Simulation summary

Formula	Case	Theory	Remark	Vertical trap level, charge 0 to -1, above the monoclinic HfO2 valence band edge [eV]	E(q = -1, geometry of q = 0) − E(q = -1, relaxed geometry) [eV]	Vertical trap level, charge -1 to 0, above the monoclinic HfO2 valence band edge [eV]	E(q = 0, geometry of q = -1) − E(q = 0, relaxed geometry) [eV]	Mass-weighted displacement ΔQ between charge states 0 and -1 [amu^½ Å]
V_O near the m-HfO2(001)/a-SiO2 interface	site bonded to 4 Hf atoms, 2.5 Å on the monoclinic HfO2 side of interface 1	HSE	one site in one model; this method missed its lab check	5.94	0.85	4.17	0.92	2.8